Calculated properties

formula  space group  system  functional  remark  result
2H-MoTe₂  #194  interstitial N atom (Nᵢ)  G0W0@r2SCAN + r2SCAN+rVV10 relaxation energies  a lower state may be missing; not converged with the cell's size; not checked against measurements  transition level above valence band (+1/0) 0.49 eV
amorphous InGaZnO₄ with 6.9 OH/nm²  -  band of the bend of OH bonded to Ga (mixed with the bend of OH bonded to Ga and Hf; the lower in wavenumber of 2 such; one mode per cell) at the reacting site after the step O-HfCl3* + H2O → O-HfCl2(OH)* + HCl (earlier: HfCl4 binds at O-H and loses Cl as HCl), supercell cross-section 1.2 nm²  r2SCAN+rVV10  such values missed their lab check in r2SCAN+rVV10; one small patch, and a learned potential made the glass; other bonds also changed, which the equation doesn't show; the product may have lower forms  harmonic wavenumber 852 cm-1
bare Cu(100)  -  Al atom (in C2H6Al; bonded to 2 C, and to 4 Cu of the surface) of the adsorbed product of the step AlMe3 → AlMe2* + Me*, coverage 0.99 per nm²  PBEsol ΔSCF on r2SCAN+rVV10 geometries  its lab check passed, but had no case like this; its calibration, in a metal, may not carry over; the product may have lower forms  core-level Al 2p3/2 binding energy (from the Fermi level, calibrated to one measured line) 72.39 eV
clean, dimerized Si₀.₅Ge₀.₅(100) with p(2x2) dimer buckling  -  surface Si atom (bonded to 3 Ge, and to N of the adsorbate; 0.4 Å below the adsorbate-free surface's top heavy atom) beside reacted Sn(NMe2)4 (split into C6H18N3Sn (on Ge and Si) and C2H6N (on Si)), surface coverage 0.82 nm⁻²  PBEsol ΔSCF on r2SCAN+rVV10 geometries  its lab check passed, but had no case like this; one random arrangement of the alloy; other products may be lower  core-level Si 2p3/2 binding energy (from the vacuum level of the adsorbate-free surface, calibrated to one measured line) 104.73 eV; core-level Si 2p3/2 binding-energy shift (relative to the substrate's own line) 0.44 eV
gaseous ZnC19H37N3 in the saturated vapor over solid Zn2(C17H32N3)2(Et)2 (C17H32N3 has SMILES CCN(CC)C(=NC1CCCCC1)[N-]C1CCCCC1)  -  molecular crystal, space group P-1  PBE0-D4//rev-vdW-DF2  the same calculation in rev-vdW-DF2 missed its lab check on differences between like compounds; melting and decomposition are ignored; this method overstates metal-organics' vapor pressures, on average over tenfold; a very soft mode may overstate the entropy and pressure  mole fraction (at the temperature where the vapor pressure is 1 Torr) 0.98
alpha-quartz SiO₂  -  Mg–Mg defect pair (Mg_Si–Mg_Si), ground-state configuration in each charge state  HSEsol  depends on the cell's size; not checked against measurements  relaxation volume (charge 0) 21.8 Å³; slope of the formation energy with tensile biaxial strain in the (001) plane (charge 0) -72 meV/%; slope of the formation energy with tensile strain under uniaxial stress along [100] (charge 0, minimum over orientations) -82 meV/%; slope of the formation energy with tensile strain under uniaxial stress along [100] (charge 0, maximum over orientations) 40 meV/%
the reactant complex of the gas-phase abstraction Rh(EtCp)(cod) + CH3 → Rh(cyclo[C(CH2CH2)CHCHCHCH])(cod) + CH4  -  doublet; cod: 1,5-cyclooctadiene  ωB97X-D3(BJ)  -  C-H distance (bond that the reaction breaks) 1.10 Å; C-H Mayer bond order (bond that the reaction breaks) 0.96; C-H distance (bond that the reaction forms) 4.70 Å; C-H Mayer bond order (bond that the reaction forms) 0.00
O vacancy near the interface of an amorphous Al₂O₃ layer on a WSe₂ monolayer  -  1.7 Å from interface 1 on the amorphous Al₂O₃ side, site bound to 3 Al, Fermi energy at the valence band edge of the WSe₂ monolayer, chemical potential from molecular O₂  r2SCAN+rVV10  one site in one model; not converged with the cell's size; a lower structure may be missing; not checked against measurements  formation energy (charge +2) 5.68 eV
Al(CH₃CH(CH₂)CH₃)3* + CuI* → Al(CH₃CH(CH₂)CH₃)3I* + Cu* on the Al/Cu-terminated (101) surface of θ-CuAl₂  -  -  r2SCAN+rVV10//rev-vdW-DF2  the same calculation in rev-vdW-DF2 missed its lab check; only an estimate, as no saddle converged  activation barrier from the separately adsorbed reactants 0.44 eV
cubic Y2O3  Ia-3  Si on Y's site, charge +2, C1 but nearly C2 symmetry, local vibrational mode: the 2nd highest of 4  r2SCAN  its lab check passed, but had no case like this  isotope shift of the harmonic wavenumber (³⁰Si in place of ²⁸Si at the defect's Si) -9.3 cm-1; isotope shift of the harmonic wavenumber (¹⁸O in place of ¹⁶O at an O 1.69 Å from the defect's Si) -3.6 cm-1
amorphous ternary oxide containing indium and zinc in a mole ratio of 2 to 1  -  O atom (bonded to 1 In and 3 Zn; 3.52 Å from the defect) at an O vacancy with one H 3.7 Å away (charge -1; as H on metal; the missing O was bonded to 1 In and 2 Zn; the metals nearest to the vacant site are Zn at 1.7 Å, In at 1.8 Å, Zn at 1.8 Å, Zn at 3.0 Å and In at 3.4 Å)  r2SCAN  not checked against measurements; a learned potential made the glass; it may ionize in a larger cell; metals trap two of the electrons, and in HSE06 such forms are almost never as stable as charge +1; without the cell's charged background, about 0.2 eV higher per unit of positive charge; with the core hole its sign may differ  initial-state O 1s binding-energy shift (relative to its element's mean in the defect-free film) -0.01 eV; initial-state O 1s binding-energy shift (relative to the same atom without the defect) -0.02 eV
Si(111), with one F on each top Si atom  -  etch step ClF(g) → Cl (on the site's own Si) + F (on the site's own Si), with the surface's Si-Si (the named bond) and Si-F parted, and Si-F formed (the first reaction of ClF near the Si-Si back bond of (*Si)3SiF), 1.15 nm² cell  RPBE//r2SCAN+rVV10  r2SCAN+rVV10 missed its lab check on barriers; another bond may react more easily  activation barrier (from the adsorbed state) 0.54 eV; transition-state energy (relative to the separated reactants) 0.82 eV; reverse barrier 3.53 eV; overall barrier (largest rise from any state to a later one) 0.82 eV
gaseous PtBrF5  -  -  PBE0-D3(BJ)//ωB97X-D3(BJ)  the singlet is spin-contaminated, so the true gap may be twice this; strong spin-orbit coupling is left out  energy of the singlet relative to the triplet 6.2 kJ/mol
orthorhombic Hf₀.₅Zr₀.₅O₂ thin film between (111)-oriented TiN electrodes, with 5.6 additional oxygen atoms per square nanometer  -  Ti atom (bonded to 3 N at 2.01 to 2.09 Å, 2 O at 2.11 to 2.36 Å and 1 F at 2.56 Å; bonded to the added F; in the electrode's outer plane that the polarization points towards) at interstitial F (2.4 Å into the orthorhombic Hf0.5Zr0.5O2 from the electrode's outer plane that the polarization points towards) in a stack  PBEsol ΔSCF on r2SCAN geometries  atoms' shifts narrowly missed their lab check; one small model of the interface; the oxide has a head-to-head domain wall  core-level Ti 2p binding-energy shift (relative to the same atom without the defect) -0.07 eV; initial-state part of the Ti 2p shift (relative to the same atom without the defect) -0.08 eV; final-state (screening) part of the Ti 2p shift (relative to the same atom without the defect) 0.01 eV
N₂O on the (110) surface of molybdenum precovered with 10.7 oxygen atoms per nm²  -  cell cross-section 1.12 nm^2  r2SCAN+rVV10//rev-vdW-DF2  the same calculation in rev-vdW-DF2 missed its lab check on clean surfaces; the layer rearranges into a higher form than its reference, and a lower one may exist; an adsorbed state may be short-lived; it may split as it lands; the layer has a lower arrangement that the search missed  adsorption energy (negative if bound) -1.93 eV
HO₂⁻-mediated cleavage of the Si-N bond of the silicon nitride cluster model Si(NHSiH₃)(OH)₂-NHSiH₃ in water, the O-O bond of HO₂⁻ staying intact  -  plus 3 explicit H2O, etchant conc. 1 M, proceeding associatively  PBE0-D3(BJ)/SMD//B3LYP-D4  this method missed its lab check  Gibbs energy of the product complex relative to the separated reactants (25 °C) -24.2 kJ/mol
wurtzite AlN  P63mc  Sc on Al's site next to interstitial N, charge -1, atom: Sc with 5 N at 2.05 to 2.11 Å, part of the defect  PBEsol ΔSCF on r2SCAN geometries  such values missed their lab check, which had only other elements  core-level Sc 2p binding-energy shift (relative to Sc on Al's site at charge 0) -1.24 eV
van der Waals stack of two oppositely oriented MgI₂ monolayers in the AbC AcB arrangement  -  stacking listed bottom to top, anions in uppercase  LDA  not checked against measurements  interlayer spacing between the facing atomic planes 3.386 Å; electrostatic potential step (vacuum above minus below) 8.0 mV; interlayer shear mode of rigid layers 13.3 cm-1; interlayer breathing mode of rigid layers 26.4 cm-1; mean electrostatic potential at the upper layer's atoms minus the lower's 7.7 mV
amorphous Al2O3 on amorphous InGaZn4O7  -  added O atom (bonded to 3 In at 2.06 to 2.17 Å; 2.5 Å into the amorphous InGaZn4O7 from the interface) at interstitial O (charge 0; 2.5 Å into the amorphous InGaZn4O7 from the interface) in a stack  r2SCAN ΔSCF on HSE06 geometries  atoms' shifts narrowly missed their lab check; one small model of the interface; includes a wider rearrangement of the stack; atoms move off their sites  core-level O 1s binding-energy shift (relative to the mean line inside the amorphous InGaZn4O7 without the defect) -0.60 eV
gaseous MoCl4(NH2)  -  name: amidotetrachloromolybdenum  binary-encounter-Bethe (BEB) theory on G0W0 levels//ωB97X-D3(BJ)  not checked against measurements  total electron-impact ionization cross section at 70 eV 21.6 Å²; total electron-impact ionization cross section at 100 eV 20.7 Å²; total electron-impact ionization cross section at 200 eV 16.1 Å²; total electron-impact ionization cross section at 500 eV 9.32 Å²; total electron-impact ionization cross section at 1000 eV 5.61 Å²
monoclinic HfO₂  #14  Cu–Sn defect pair (Cuᵢ–Sn_Hf), ground-state configuration in each charge state  DD-r2SCAN  not checked against measurements  relaxation volume (charge +1, Fermi level at the valence band top) 6.4 Å³; relaxation volume (charge +1, Fermi level at the conduction band bottom) 7.6 Å³; slope of the formation energy with tensile biaxial strain in the (001) plane (charge +1, Fermi level at the valence band top) -57 meV/%; slope of the formation energy with tensile strain under uniaxial stress along [100] (charge +1, Fermi level at the valence band top) -9 meV/%
wurtzite ZnO with hafnium substituted on 2.08% of cation sites and a compensating cation-vacancy concentration of 2.08% of cation sites  -  zero stress, one Zn₄₆HfO₄₈ SQS supercell, best unconstrained minimum-energy path found for switching 48 f.u.  r2SCAN  not checked against measurements  switching barrier 52.0 meV per formula unit
bare cubic TaN(100), distorted  -  etch step ClF3(g) → Cl (on 1 Ta) + 3 F (each on 1 Ta) (ClF3 breaking its Cl-F bond), 1.54 nm^2 surface supercell  r2SCAN+rVV10  its electronic state is in doubt; the ideal slab's distortion is peculiar to this cell  zero-point correction to the reaction energy (from the separated reactants to the product) 0.03 eV
aqueous conversion of [Hg(C2H7NO)(OH)]⁺ (T-shaped, singlet, ligand bound by 1 alcohol OH and 1 amine N, protonated at coordinated alcohol O) to [Hg(C2H7NO)(OH)(H2O)2]⁺ (seesaw, singlet, ligand bound by 1 amine N, protonated at alcohol O)  -  balanced by liquid water; ligand, in any protonation state: ethanolamine  ωB97M-V/SMD//B3LYP-D4 with 12 explicit outer waters and a learned potential's vibrations  not checked against measurements; unsure by about 10 kJ/mol  standard Gibbs energy change at 25 °C 7.0 kJ/mol